First-principles data

Q: What does LDA give for CdSnSe2 in P-1, no. 2?
A: The theoretical energy separation between the highest filled and lowest empty states is 0.000 eV.

Task: estimate the GAM result for indium substituting for copper in stannite Cu2ZnSiTe4 in I-42m, no. 121 (1 in every 8 substituted).
Answer: theoretical energy separation between the highest filled and lowest empty states 0.000 eV

Task: estimate the DSH result for a neutral rubidium monovacancy (12-fold site) in Rb3CoH6 in Fm-3m, no. 225 (simulation box of 40 atoms).
Answer: theoretical energy separation between the highest filled and lowest empty states 4.285 eV, total spin moment ms of the cell 1 μ_B and largest local spin magnetic moment μ_spin 0.462 μ_B

Q: What does HSE06 give for Sn substituting for Mo in 2H-MoTe2 in P63/mmc (1 in 8)?
A: The theoretical energy separation between the highest filled and lowest empty states is 0.000 eV, the total spin moment ms of the cell is 0.000 μ_B and the largest local spin magnetic moment μ_spin is 0.000 μ_B.

Task: estimate the PBEsol result for a neutral germanium monovacancy (site 3 of 11) in Ge11Si in Pm, no. 6 (simulation box of 48 atoms).
Answer: theoretical energy separation between the highest filled and lowest empty states 0.000 eV

Task: estimate the GFN1-xTB (tight binding) result for ordered Ge1.5Si15.5Ga in Cm, no. 8 (short dopant–dopant distance).
Answer: theoretical energy separation between the highest filled and lowest empty states 0.000 eV

Task: estimate the HSE06 result for Al substituting for Pt in BaPt in P63/mmc (25% Al).
Answer: theoretical energy separation between the highest filled and lowest empty states 0.000 eV

Task: estimate the HSE06 result for Te substituting for Bi in RbGaBiH in P3m1 (25% Te).
Answer: theoretical energy separation between the highest filled and lowest empty states 0.000 eV